First-principles data

[r²SCAN] monoclinic Al2In4NP5 (Pm, No. 6): calculated electronic gap between occupied and empty levels = 0.072 eV
[HSE06] rhombohedral Cu2NiPd (11-20) surface (R-3m, No. 166), t_film = 5.2 Å: calculated electronic band gap = 0.00 eV
[HSE06] AgInTe2 (I-42d): calculated largest spacing between adjacent energy levels near the Fermi level = 0.985 eV, calculated electronic gap between occupied and empty levels = 0.985 eV [experiment: band gap 0.97 eV (chalcopyrite, 300 K)]
[PBEsol] cubic CoUBa2O6 (Fm-3m, No. 225): bulk modulus B = 130 GPa
[PBEsol] YPdAl5 (P4/mmm), neutral Pd vacancy, 28-atom cell: electronic density of states near the Fermi level (within about 0.4 eV) = 0.330 states/eV per atom
[HSE06] PdNi2S4 (I41/amd): electronic density of states near the Fermi level (within about 0.4 eV) = 0.358 states/eV per atom
[PBEsol] CdHgOSe (Pca21): electronic density of states near the Fermi level (within about 0.4 eV) = 0.240 states/eV per atom
[HSE06] orthorhombic InRbPo (001) surface (Cmcm, No. 63), t_film = 13.8 Å (remark: doubtful: it includes the strain energy of another functional's geometry): surface energy γ = 0.28 J m⁻²